Computed values

crystal  space group  method  remark  formation energy [eV/atom]
MoRuCo  P63/mmc  PET-OMat-S (machine-learned potential)  -  -0.03
FeCo3Ag  Cmcm  PBEsol  -  0.26
Rh3ScZr2  Immm  vdW-DF  doubtful: it includes the strain energy of another functional's geometry  -0.89
Al3In2PAs4  Imm2  r²SCAN  -  -0.53
ZnBa2SeO6  Fm-3m  HSE06  -  -1.81
Ca2Ir2Pb  Immm  OFR2  doubtful: it includes the strain energy of another functional's geometry  -0.40
MnCd3S3Se  P4/mmm  PBEsol  not the ground state  -0.45
Sn2Hg3Se2Te3  C2/m  PET-OMat-S (machine-learned potential)  -  -0.16